Mo in Im-3m, cleavage fracture on a (100) plane decorated with Se_Mo substitutional defects, 2.52 Se atoms/nm² (1 per 4 primitive surface cells), charge-neutral supercell, cleaved between atomic layers 1.58 Å apart by r²SCAN (remark: r2SCAN probably overstates the clean faces' magnetism) → rigid separation energy (at a rigid opening of 0.25 Å) 0.417 J/m², rigid separation energy (at a rigid opening of 0.45 Å) 1.052 J/m², rigid separation energy (at a rigid opening of 0.58 Å) 1.509 J/m², rigid separation energy (at a rigid opening of 0.65 Å) 1.757 J/m², rigid separation energy (at a rigid opening of 0.9 Å) 2.603 J/m², rigid separation energy (at a rigid opening of 1.4 Å) 3.970 J/m²
Cu in Fm-3m, cleavage fracture on a (111) plane decorated with S_Cu substitutional defects, 6.03 S atoms/nm² (1 per 3 primitive surface cells), charge-neutral supercell, cleaved between atomic layers 2.06 Å apart by r²SCAN → rigid separation energy (rigidly separated, far apart) 1.745 J/m²
NbSi2 in P6222, cleavage on the (0001) plane, C40 structure, cut between atomic planes 2.19 Å apart, with Nb and Si outermost on both sides by r²SCAN (remark: r2SCAN probably overstates the clean faces' magnetism) → rigid separation energy (at a rigid opening of 1.05 Å) 3.119 J/m², rigid separation energy (at a rigid opening of 1.4 Å) 3.883 J/m², rigid separation energy (at a rigid opening of 1.9 Å) 4.480 J/m², rigid separation energy (at a rigid opening of 2.6 Å) 4.758 J/m², rigid separation energy (at a rigid opening of 3.6 Å) 4.869 J/m², rigid separation energy (rigidly separated, far apart) 4.914 J/m²
Ti5Si3 in P6_3/mcm, cleavage along the (0001) plane, Mn5Si3-type structure, cut between atomic planes 1.28 Å apart, with Ti outermost on one side and Ti and Si on the other by r²SCAN (remark: r2SCAN probably overstates the clean faces' magnetism) → rigid separation energy (at a rigid opening of 1.05 Å) 2.232 J/m², rigid separation energy (at a rigid opening of 1.4 Å) 2.848 J/m², rigid separation energy (at a rigid opening of 1.9 Å) 3.448 J/m², rigid separation energy (at a rigid opening of 2.6 Å) 3.898 J/m², rigid separation energy (at a rigid opening of 3.6 Å) 4.141 J/m², rigid separation energy (rigidly separated, far apart) 4.277 J/m²
Al3Ni2 in P-3m1, cleavage along the (11-20) plane, Ni2Al3-type, both surfaces terminated by Ni and Al, cut at an interlayer spacing of 2.00 Å by r²SCAN → rigid separation energy (at a rigid opening of 1.05 Å) 2.230 J/m², rigid separation energy (at a rigid opening of 1.4 Å) 2.844 J/m², rigid separation energy (at a rigid opening of 1.9 Å) 3.401 J/m², rigid separation energy (at a rigid opening of 2.6 Å) 3.700 J/m², rigid separation energy (at a rigid opening of 3.6 Å) 3.833 J/m², rigid separation energy (rigidly separated, far apart) 3.863 J/m²
Ru in P6_3/mmc, cleavage fracture on a (0001) plane decorated with W_Ru substitutional defects, 3.95 W atoms/nm² (1 per 4 primitive surface cells), charge-neutral supercell, cleaved between atomic layers 2.13 Å apart by r²SCAN → rigid separation energy (at a rigid opening of 2.2 Å) 5.539 J/m², rigid separation energy (rigidly separated, far apart) 6.056 J/m²
CoSi2 in Fm-3m, cleavage fracture on a (111) plane decorated with P_Si substitutional defects, fluorite (C1) structure, 2.05 P atoms/nm², i.e. 1 per 4 primitive cells of the cleavage plane, no net charge in the cell, fracture between atomic planes separated by 1.53 Å, both surfaces terminated by Si by r²SCAN → rigid separation energy (at a rigid opening of 2.2 Å) 3.019 J/m², rigid separation energy (rigidly separated, far apart) 3.173 J/m²